Computed values

HISS run on V_O + 2H near the Al2O3/4H-SiC(0001) interface, 0.8 Å deep in amorphous Al2O3 measured from interface 1, Al2O3 on the (0001) Si face of 4H-SiC (remark: one site in one model; a lower structure may be missing; not checked against measurements) finished: E_bind(2 H) referenced to free atoms, positive for binding, q = +2 for both initial and final states = 5.96 eV
r²SCAN+rVV10//rev-vdW-DF2 run on (CH3)2NNH2 on the hfac-covered Rh(111) surface (1.3 hfac nm⁻²), 1.57 nm² cell, hfac: hexafluoroacetylacetonate (remark: the same calculation in rev-vdW-DF2 missed its lab check on clean surfaces; the slab's lower magnetic state isn't used) finished: adsorption energy E_ads (negative = bound) = -2.46 eV
r2SCAN run on amorphous multicomponent oxide with In, Ga and Zn cations in a mole ratio of 2:1:3, Zn atom (bonded to 4 O; 3.47 Å from the defect) at an O vacancy (charge +2; the missing O was bonded to 2 In and 2 Zn; nearest metals Zn at 2.1 Å, In at 2.3 Å, In at 2.3 Å, Zn at 2.4 Å and Zn at 3.5 Å) (remark: such values missed their lab check; a learned potential made the glass) finished: zinc-67 quadrupolar coupling C_Q = 33.7 MHz, asymmetry parameter of the nuclear quadrupole interaction = 0.39
HSE06 on r²SCAN geometries run on amorphous gallium-zinc oxide (1:1 Ga:Zn), O atom (bonded to 1 Ga and 2 Zn; to 2 Ga and 2 Zn without the defect; 3.09 Å from the defect) at interstitial H (charge -1; as a hydroxyl; nearest metals Zn at 2.4 Å, Zn at 2.4 Å, Zn at 2.5 Å, Zn at 2.6 Å and Ga at 2.7 Å) (remark: such values missed their lab check; a learned potential made the glass; metals trap two of the electrons; includes a lasting rearrangement of the glass) finished: C_Q(¹⁷O) = -4.58 MHz
PBE0-D3(BJ)/SMD//B3LYP-D4 run on H2O2-induced oxidation in water of the Ga–P linkage in a Ga(OH)2(H2O)–PH2 cluster representing GaP, explicit solvation by 2 extra waters, 1 molar etchant, oxidation in more than one elementary step (remark: this method missed its lab check; the change with temperature is unreliable; the metal has fewer neighbors than in many solids, so may react far more easily than its film; the metal may hold too few waters; ωB97M-V's barriers on metals are below measured ones) finished: log10 of the reaction rate per bond in 1/s from the Eyring equation at 80 °C with 1 M etchant = 0.8
r2SCAN run on wurtzite AlN co-doped with In (8.33% of cation sites) and Gd (8.33% of cation sites), stress-free, single Al40In4Gd4N48 special quasirandom structure, lowest-barrier path found without constraints for polarization reversal in 48 formula units (remark: not checked against measurements) finished: polarisation switching barrier = 78.8 meV per formula unit
HSE06 ΔSCF on r²SCAN+rVV10 geometries run on F-terminated m-HfO2(-111) (18.3 F nm⁻²), F atom (bonded to Xe, and to Hf of the surface) of intact adsorbed XeF2, adsorbed at a surface density of 0.76 × 10¹⁴ per cm² (remark: not checked against measurements; the surface is metastable, as it has a lower form; a bond of the surface opens) finished: F 1s binding energy minus that of F bonded to Xe in gaseous XeF2 = 0.96 eV
r²SCAN + T-matrix and Boltzmann transport run on β-gallium oxide, strontium at the gallium position, octahedral Ga site, -1 charge state, free-carrier scattering neglected, defect concentration 1×10²⁰ cm⁻³, directionally averaged (remark: this method missed its lab check on dopants that give free carriers; the defect's scattering is probably a little low; probably a little high, from the phonon mesh) finished: lattice thermal conductivity reduction at 300 K = 25 %, additional thermal resistivity at 300 K = 18 m K/kW
RPBE//r²SCAN+rVV10 run on clean InP(110), neutral O atom on P's site, 1.47 nm² cell (remark: r2SCAN+rVV10 missed its lab check) finished: E_seg(6→surface), negative = favourable = -0.63 eV, subsurface segregation energy from layer 6 to layer 2, negative if favored = -0.20 eV, segregation energy from the sixth atomic layer to the third atomic layer, negative if favourable = 0.05 eV, segregation energy from layer 6 to layer 4, negative if favorable = -0.04 eV
PBEsol (partly with r²SCAN force constants) + T-matrix and Boltzmann transport run on β-silicon nitride, hafnium at the silicon position, q = -2, n_def = 1 × 10²⁰ cm⁻³, no scattering by free carriers (remark: the same calculation in r2SCAN missed its lab check on dopants that give free carriers; the defect's scattering is probably a little low; this method makes the pure crystal's conductivity far too high) finished: κ_lat perpendicular to c at 300 K = 33.2 W/(m·K), lattice contribution to the thermal conductivity in the c direction at 300 K = 56.1 W/(m·K)
HSE06 at r²SCAN's lattice run on theta-Al2O3 [C2/m], Ga on Al's site next to N on O's site, charge -1, at a 4-fold site of O, Cs symmetry finished: N-Ga bond distance at the defect site = 1.809 Å
binary-encounter-Bethe (BEB) theory on G0W0 levels//ωB97X-D3(BJ) run on gaseous SnCl2Br2, name: dibromodichlorotin (remark: this method missed its lab check) finished: maximum total electron ionization cross section σ_max = 18.2 Å²
r2SCAN run on hexagonal tantalum nitride (TaN) [P-62m], ε phase, (01-10)[0001] shear, other stress components relaxed finished: minimum phonon frequency over q-points commensurate with a small supercell at a shear strain of 14% (excluding acoustic modes at Γ, imaginary given as negative) = 3.74 THz, minimum phonon frequency over q-points commensurate with a small supercell at a shear strain of 17.5% (excluding acoustic modes at Γ, imaginary given as negative) = 3.12 THz
HSE06 on r²SCAN geometries run on amorphous indium-zinc oxide (5:1 In:Zn), O atom (bonded to 3 In; 3.40 Å from the defect) at an O vacancy with one H 3.7 Å away (charge -1; as H on metal; the missing O was bonded to 3 In; the metals nearest to the vacant site are In at 1.9 Å, In at 2.0 Å, In at 2.4 Å, In at 2.7 Å and Zn at 4.0 Å) (remark: such values missed their lab check; a learned potential made the glass; the structure isn't a minimum in HSE06; it may ionize in a larger cell; metals trap two of the electrons, and in HSE06 such forms are almost never as stable as charge +1) finished: C_Q(¹⁷O) = 6.50 MHz
harmonic transition-state theory on r²SCAN+rVV10//rev-vdW-DF2 run on surface reaction AlH2(hfac)(ads) → AlH2(ads) + hfac(ads) on Cu(111), hfac: hexafluoroacetylacetonate (remark: the same calculation in rev-vdW-DF2 missed its lab check on barriers; DFT didn't follow the whole path) finished: 300 °C reverse rate constant per site at unit coverages, log10(k/s⁻¹) = 11.4, log10 of the probability of reaction per surface impingement from the gas at 300 °C = -2.8
r²SCAN+rVV10 run on a free-standing (001) film of 6 cation layers cut from monoclinic (P21/c) ZrO2, 2×1 cell, bare, doped with 1 Zn for Zr and 1 O vacancy per 54 Å² cell, dopants in the second cation layer (remark: not checked against measurements) finished: average change in bond vectors upon doping, cation layer 1 counted from the surface near the dopants = 0.53 Å, average change in bond vectors upon doping, cation layer 2 counted from the surface near the dopants = 0.63 Å, average change in bond vectors upon doping, cation layer 3 counted from the surface near the dopants = 0.11 Å, average change in bond vectors upon doping, cation layer 4 counted from the surface near the dopants = 0.04 Å, average change in bond vectors upon doping, cation layer 5 counted from the surface near the dopants = 0.02 Å, average change in bond vectors upon doping, cation layer 6 counted from the surface near the dopants = 0.01 Å
DD-PBE0 on HSE06 geometries run on monoclinic ZrO2 [P21/c], N on O's site next to N on O's site, charge +2, spin 1, on the O site with 3 Zr at a mean 2.09 Å and the O site with 3 Zr at a mean 2.09 Å, about C1 symmetry, nucleus: Zr with 6 O at 2.07 to 2.26 Å and 1 N at 2.28 Å, 2.28 Å from the atom with the most spin (remark: the ground state is unsure; the isotropic part is numerically unsure by about 3 MHz; the isotropic part lacks core polarization) finished: isotropic hyperfine parameter a for zirconium-91 = -20.7 MHz
r²SCAN on HSE06 geometries run on MgO [Fm-3m], F on O's site next to N on O's site, charge +1, spin 1/2, about C2 symmetry, nucleus: Mg with 4 O at 2.02 to 2.10 Å, 1 N at 2.10 Å and 1 F at 2.25 Å, 2.1 Å from the atom with the most spin, mean of 2 alike (remark: the isotropic part lacks core polarization) finished: isotropic part of the ²⁵Mg hyperfine tensor = 3.10 MHz, anisotropic ²⁵Mg hyperfine coupling constant b (A∥ = a + 2b) = -0.33 MHz
HSE06-D3(BJ)//r²SCAN+rVV10 run on α-cristobalite SiO2(101) with a single-silanol surface concentration of 4.9 × 10¹⁴ cm⁻², reaction O-Zr(NEtMe)3* + N2H4 → O-Zr(NEtMe)2(NHNH2)* + HNEtMe (co-reactant's ligand exchange; following O-H* + Zr(NEtMe)4 → O-Zr(NEtMe)3* + HNEtMe; the grafted Zr is bonded to one O and one OH of the surface), simulation box cross-sectional area: 1.63 nm2 (remark: r2SCAN+rVV10 missed its lab check on barriers; a barrierless path may exist; a higher saddle may lie on the way; a lower path may exist) finished: forward barrier from the adsorbed state = 0.81 eV, ΔE‡ relative to separated reactants = -0.07 eV
r²SCAN on HSE06 geometries run on antiferrodistortive strontium titanate, silver at the titanium position, charge 0, spin 1/2, about C1 symmetry, nucleus: O with 1 Ti at 1.96 Å, 1 Ag at 1.99 Å and 3 Sr at 2.62 to 2.82 Å, 1.99 Å from the atom with the most spin (remark: this charge is never the stable one; some of the distortion may be the host's own; in a test radical the isotropic part was over 25% off the all-electron value) finished: isotropic part of the ¹⁷O hyperfine tensor = -17.2 MHz, ¹⁷O anisotropic HFCC A_aniso (A∥ = A_iso + 2A_aniso) = -5.95 MHz
r²SCAN+rVV10 run on wurtzite-type ZnO with manganese substituted on 33.3% of the cation sites, fully relaxed, single Zn32Mn16O48 SQS (remark: an electronic state is unsure) finished: average Bader charge of Zn = 1.28 e, average Bader charge of Mn = 1.43 e, average Bader charge of O = -1.33 e
RPBE on r²SCAN geometries run on tetragonal iridium oxide (IrO2) [P42/mnm], zirconium at the iridium position (remark: not checked against measurements) finished: dissolution energy of Zr with elemental bulk Zr and Ir as reference states = -6.86 eV
r²SCAN on HSE06 geometries run on 4H-SiC [P63mc], F on C's site next to vanadium (V, which isn't a vacancy) on Si's site, 4H polytype, charge +3, spin 1/2, on the quasi-cubic site of C and the quasi-cubic site of Si, about C1 symmetry, nucleus: Si with 4 C at 1.85 to 1.95 Å and 1 V at 2.58 Å, 2.58 Å from the atom with the most spin (remark: the isotropic part lacks core polarization) finished: isotropic part of the ²⁹Si hyperfine tensor = -13.6 MHz, ²⁹Si dipolar hyperfine coupling T (A∥ = a_iso + 2T) = 0.54 MHz
HSE06 on r²SCAN geometries run on amorphous multicomponent oxide with In, Ga and Zn cations in a mole ratio of 2:3:1, Ga atom (bonded to 4 O; 3.55 Å from the defect) at an O vacancy holding one H (charge +1; as H on metal; the missing O was bonded to 2 In and 2 Ga; nearest metals Ga at 1.9 Å, In at 2.3 Å, Ga at 2.5 Å, In at 2.8 Å and Ga at 3.6 Å) (remark: such values missed their lab check; a learned potential made the glass) finished: quadrupole interaction constant C_Q of the ⁷¹Ga nucleus = -18.2 MHz
rev-vdW-DF2 on r²SCAN+rVV10 geometries run on Si42C10O64 model of amorphous silicon oxycarbide containing 9 at.% carbon and no hydrogen, reaction Si-O + HBr → Si-Br + H-O of one molecule with one Si-O bond, scissile bond of 1.67 Å chosen to give a low-energy product, attacked Si center 4-fold coordinated by O, departing O 2-fold by Si with a bond angle of 133° (remark: barely checked against measurements; the glass is a bond-switching model; probably about 0.2 eV too low, to judge by coupled cluster on molecules) finished: energy of the activated complex relative to the free gas and the bare glass = 0.32 eV, Ea (from the molecule's lowest state next to the bond) = 0.82 eV
TASK run on Ga on Si's site near the interface of Si3N4 on the polar faces of GaN, 4.0 Å into the amorphous Si3N4 from interface 1, the Ga face, (0001), of GaN against Si3N4, at a site bonded to 4 N (remark: one site in one model; one charge is only metastable; the glass itself may hold the carrier; the same calculation in HSE06 missed its lab check) finished: 0/-1 trap level above the GaN valence band edge = 0.39 eV
G0W0@ωB97X-D3(BJ)//ωB97X-D3(BJ) run on gaseous RhCl(CO)2, name: dicarbonylchlororhodium (remark: not checked against measurements) finished: binding energy of occupied level 1 counted down from the HOMO, degenerate levels counted once = 9.5 eV, binding energy of occupied level 2 counted down from the HOMO, degenerate levels counted once = 9.8 eV, binding energy of occupied level 3 counted down from the HOMO, degenerate levels counted once = 10.3 eV, binding energy of occupied level 4 counted down from the HOMO, degenerate levels counted once = 10.7 eV, binding energy of occupied level 5 counted down from the HOMO, degenerate levels counted once = 11.7 eV, binding energy of occupied level 6 counted down from the HOMO, degenerate levels counted once = 11.8 eV
r²SCAN+rVV10 run on amorphous-phase GeS2, reaction Ge-S + HBr → Ge-Br + H-S of one molecule with one Ge-S bond, at one typical 2.21 Å bond of the attacked GeS4 unit, leaving S shared by 2 Ge with a bond angle of 98°, transition-state values (remark: a learned potential made the glass; leaves out any barrier to the bond's final parting) finished: ν_imag (rest of the glass frozen) = 175 cm^-1, Ge···S separation of the attacked centre and the leaving atom = 2.35 Å, Ge···Br separation of the attacked centre and the guest molecule's Br = 2.90 Å, distance d(Br–H) between the molecule's Br and the H being transferred = 2.03 Å, distance between the leaving S and the transferred H = 1.42 Å
r2SCAN run on bixbyite indium oxide, pair made of gallium at the indium position and nitrogen at the oxygen position, charge +2, C1 symmetry, local vibrational mode: the 2nd highest of 2, mainly a stretch of Ga-N (remark: may lie within the host's longitudinal optical band) finished: proportion of the vibrational mode's kinetic energy localised on the nitrogen of the defect = 0.39, fraction of the mode's kinetic energy on a nearby O atom = 0.08, fraction of the mode's kinetic energy on a Ga atom 1.92 Å from the defect's N atom = 0.06, vibration angle of the defect's N atom from a ⟨100⟩ direction = 17 °
PBEsol on r²SCAN geometries run on Mn_i in a-SiCN:H ([H] = 39 at.%), q = 0, mean over supercells (remark: not checked against measurements; the glass is a bond-switching model; a lower path may be missing) finished: activation barrier for moving 10 Å from the ground-state site = 2.65 eV
HSE06-D3(BJ) run on bare AlN(10-10), band of the C-H stretch of CH3 bonded to N (the highest in wavenumber of 6 such; one mode per cell) at the reacting site after the step Hf(NMe2)4 → Hf(NMe2)3* + NMe2*, computational cell 0.9 nm² in area (remark: not checked against measurements; this method's intensities are noisy here, and weak ones by twofold or more; the product may have lower forms) finished: IR intensity per cell from the dynamic dipole normal to the surface = 0.6 km/mol
DD-RSH-CAM + a hydrogenic model with r²SCAN's band mass run on Al4Sb3As [P-43m], C on Sb's site, an ordered alloy (remark: spin-orbit coupling matters here, and is left out; this method missed its lab check) finished: ε(0/1-) − Ev = 0.06 eV, Ec − ε(0/1-) = 1.41 eV